gas-phase insertion pathway from SiH2I2 + SiCl2 to SiH2ISiCl2I / CCSD(T)//ωB97X-D3(BJ) / 298 K reaction enthalpy: -145.3 kJ mol⁻¹
the gas-phase reaction BH2OC(CF3)(CHC(CF3)(O)) → BHOC(CF3)(CHC(CF3)(O)) + H / RPBE//PBE0-D3(BJ) (remark: not checked against measurements) / ΔH_298K of reaction: 179.7 kJ mol⁻¹